Calculated properties

| crystal | space group | functional | remark | light transmittance τ_v (metal film, thickness 10 nm, DMFT) [%] | energy gap of the paramagnetic phase in the DMFT optical-response calculation [eV] | conductivity spectral weight from 0 to 0.5 eV in DMFT, normalised to its band-theory value [%] | α_DMFT(λ = 5000 nm) [per μm] | DMFT reflectance at 5000 nm [%] | solar absorptance α_s of a planar surface (DMFT) [%] |
|---|---|---|---|---|---|---|---|---|---|
| tetragonal Co6AlGe | #123 | r2SCAN+DMFT at 600 K with a fixed double counting | - | 27 | 0.0 | 82 | 25.7 | 83 | 40 |
| tetragonal DyFe2Co9 | #127 | r2SCAN+DMFT at 600 K with a fixed double counting | 4f levels left out | 21 | 0.0 | 78 | 34.6 | 87 | 31 |
| LiCu2Mn6Te9 | P3m1 | r2SCAN+DMFT at 600 K with no U on the anions and a fixed double counting | - | 42 | 0.0 | 92 | 17.8 | 76 | 56 |